DFT results

Boltzmann equation in r²SCAN, with Sr's mass set to 137.3 gives tetragonal Ba3SrB8S16 (P422) (temperature: 300, mass of: Sr, mass: 137.3) a r2SCAN BTE 4ph share of heat-carrying phonon scattering at T = 300 K with mass substitution on one element of 6 % and a phonon MFP at 50% κ_L accumulation at 300 K from the r2SCAN BTE with the atomic mass of one element modified of 18.2 nm.